Computed values

At the PBE perturbation theory for the electronic part and Born charges, with r2SCAN-D4 force constants level, CAN-type SiGeO4 with 12 CH2 bridges shows a static permittivity of 3.90.

According to PBE perturbation theory for the electronic part and Born charges, with r2SCAN-D4 force constants, CAN-SiGeO4 with 9 bridging CF2 groups has a static permittivity of 3.80.

According to PBE perturbation theory for the electronic part and Born charges, with r2SCAN-D4 force constants, SiO2 zeolite TON with 11 bridging CF2 groups has a static permittivity of 3.84.